Simulation summary

v2-sregTM predicts that NdAlH6 (R-3m) has a net magnetization of 0.38 μ_B/atom.
PBEsol+SOC gives U2N2Te (I4/mmm) a net magnetization of 0.67 μ_B/atom.
SOGGA11 predicts that ZrFeCo4 (F-43m) has a net magnetization of 1.23 μ_B/atom.
GGA-PBEsol gives the (001) surface plane of V4CuTe8 (F-43m) (film thickness 5.4 Å) a net magnetization of 0.29 μ_B/atom.
HISS gives a sheet of NiCl2 (P63mc) (2 layers) a net magnetization of 0.67 μ_B/atom.
r²SCAN gives the (101) surface plane of Zr5VRu4 (P4/mmm) (film thickness 12.7 Å) a net magnetization of 0.18 μ_B/atom.
HSE predicts that the (001) surface plane of Pt4NiCu4 (I4/mmm) (film thickness 3.7 Å) has a net magnetization of 0.19 μ_B/atom.
HSE06+D3(BJ) gives PdCuBr6 (C2/m) a net magnetization of 0.12 μ_B/atom.